amorphous Sb19Ge8S55Te18; r2SCAN+rVV10 (remark: a learned potential made the glass; this method failed its lab check; its conductivities tend to be low); κ_AF at 600 K 0.168 W/mK
amorphous Si95Ca5 oxynitride with 52% N; r2SCAN+rVV10 (remark: a learned potential made the glass; this method failed its lab check; its conductivities tend to be low); κ_AF at 100 K 0.445 W/mK; κ_AF at 150 K 0.696 W/mK; κ_AF at 200 K 0.888 W/mK; κ_AF at 250 K 1.03 W/mK; κ_AF at 400 K 1.29 W/mK; κ_AF at 500 K 1.39 W/mK
a-Si17Ge7.5Ti7.5Ba2O66; r2SCAN+rVV10 (remark: a learned potential made the glass; this method failed its lab check; its conductivities tend to be low); κ_AF at 600 K 0.823 W/mK
amorphous Si93Sr7 oxynitride with 67% N; r2SCAN+rVV10 (remark: a learned potential made the glass; this method failed its lab check; its conductivities tend to be low); κ_AF at 100 K 0.425 W/mK; κ_AF at 150 K 0.683 W/mK; κ_AF at 200 K 0.880 W/mK; κ_AF at 250 K 1.03 W/mK; κ_AF at 400 K 1.29 W/mK; κ_AF at 500 K 1.39 W/mK
a-Si30.5Y9.1O32N28.4; r2SCAN+rVV10 (remark: a learned potential made the glass; this method failed its lab check; its conductivities tend to be low); κ_AF at 600 K 1.11 W/mK
a-Zn24.2Ga11.3Sn7.8O56.7; r2SCAN+rVV10 (remark: a learned potential made the glass; this method failed its lab check; its conductivities tend to be low); κ_AF at 600 K 0.942 W/mK
amorphous Si74Y15Ge11 oxide; r2SCAN+rVV10 (remark: a learned potential made the glass; this method failed its lab check; its conductivities tend to be low); κ_AF at 100 K 0.410 W/mK; κ_AF at 150 K 0.549 W/mK; κ_AF at 200 K 0.642 W/mK; κ_AF at 250 K 0.708 W/mK; κ_AF at 400 K 0.828 W/mK; κ_AF at 500 K 0.872 W/mK
a-Ta16.6Ga8.3Ti7O68.1; r2SCAN+rVV10 (remark: a learned potential made the glass; this method failed its lab check; its conductivities tend to be low); κ_AF at 600 K 0.892 W/mK
amorphous SiZrON (39.7 at.% Si, 2.5 at.% Zr, 4 at.% O and 53.7 at.% N); r2SCAN+rVV10 (remark: a learned potential made the glass; this method failed its lab check; its conductivities tend to be low); κ_AF at 600 K 1.73 W/mK
a-Ge3PSe2S4; r2SCAN+rVV10 (remark: a learned potential made the glass; this method failed its lab check; its conductivities tend to be low); κ_AF at 600 K 0.203 W/mK
a-Ta25Pb6.2O68.8; r2SCAN+rVV10 (remark: a learned potential made the glass; this method failed its lab check; its conductivities tend to be low); κ_AF at 600 K 0.681 W/mK
a-SiC:H (10 at.% Si, 85 at.% C and 5 at.% H, mass density 2.803 g cm⁻³); r2SCAN+rVV10 (remark: a learned potential made the glass; this method failed its lab check; its conductivities tend to be low); κ_AF at 100 K 0.411 W/mK; κ_AF at 150 K 0.739 W/mK; κ_AF at 200 K 1.05 W/mK; κ_AF at 250 K 1.31 W/mK; κ_AF at 400 K 1.86 W/mK; κ_AF at 500 K 2.06 W/mK
a-In26.8Si11O62.2; r2SCAN+rVV10 (remark: a learned potential made the glass; this method failed its lab check; its conductivities tend to be low); κ_AF at 100 K 0.388 W/mK; κ_AF at 150 K 0.495 W/mK; κ_AF at 200 K 0.566 W/mK; κ_AF at 250 K 0.615 W/mK; κ_AF at 400 K 0.692 W/mK; κ_AF at 500 K 0.716 W/mK
a-Hf26.7Y5.1Zr2.4O65.8; r2SCAN+rVV10 (remark: a learned potential made the glass; this method failed its lab check; its conductivities tend to be low); κ_AF at 100 K 0.410 W/mK; κ_AF at 150 K 0.565 W/mK; κ_AF at 200 K 0.681 W/mK; κ_AF at 250 K 0.765 W/mK; κ_AF at 400 K 0.899 W/mK; κ_AF at 500 K 0.940 W/mK
amorphous germanium-antimony-selenium (18 at.% Ge, 20 at.% Sb and 62 at.% Se); r2SCAN+rVV10 (remark: a learned potential made the glass; this method failed its lab check; its conductivities tend to be low); κ_AF at 600 K 0.155 W/mK
amorphous Ge48Se32Te20; r2SCAN+rVV10 (remark: a learned potential made the glass; this method failed its lab check; its conductivities tend to be low); κ_AF at 100 K 0.166 W/mK; κ_AF at 150 K 0.176 W/mK; κ_AF at 200 K 0.180 W/mK; κ_AF at 250 K 0.182 W/mK; κ_AF at 400 K 0.185 W/mK; κ_AF at 500 K 0.185 W/mK
a-Hf17.9Ta11.6Zr1.9O68.6; r2SCAN+rVV10 (remark: a learned potential made the glass; this method failed its lab check; its conductivities tend to be low); κ_AF at 100 K 0.379 W/mK; κ_AF at 150 K 0.517 W/mK; κ_AF at 200 K 0.624 W/mK; κ_AF at 250 K 0.703 W/mK; κ_AF at 400 K 0.836 W/mK; κ_AF at 500 K 0.879 W/mK
amorphous Ga48In28Sn24 oxide; r2SCAN+rVV10 (remark: a learned potential made the glass; this method failed its lab check; its conductivities tend to be low); κ_AF at 100 K 0.460 W/mK; κ_AF at 150 K 0.611 W/mK; κ_AF at 200 K 0.715 W/mK; κ_AF at 250 K 0.789 W/mK; κ_AF at 400 K 0.904 W/mK; κ_AF at 500 K 0.938 W/mK
an amorphous solid of 7.1% H, 92.9% Si by atoms, at 2.4 g/cm³; r2SCAN+rVV10 (remark: a learned potential made the glass; this method failed its lab check; its conductivities tend to be low); κ_AF at 600 K 0.783 W/mK
a-Ta22.1Bi9O68.8; r2SCAN+rVV10 (remark: a learned potential made the glass; this method failed its lab check; its conductivities tend to be low); κ_AF at 600 K 0.742 W/mK
a-Hf29.6Lu4.4O65.9; r2SCAN+rVV10 (remark: a learned potential made the glass; this method failed its lab check; its conductivities tend to be low); κ_AF at 100 K 0.420 W/mK; κ_AF at 150 K 0.576 W/mK; κ_AF at 200 K 0.696 W/mK; κ_AF at 250 K 0.783 W/mK; κ_AF at 400 K 0.924 W/mK; κ_AF at 500 K 0.967 W/mK
amorphous Ta72Si21Ti7 oxide; r2SCAN+rVV10 (remark: a learned potential made the glass; this method failed its lab check; its conductivities tend to be low); κ_AF at 600 K 0.740 W/mK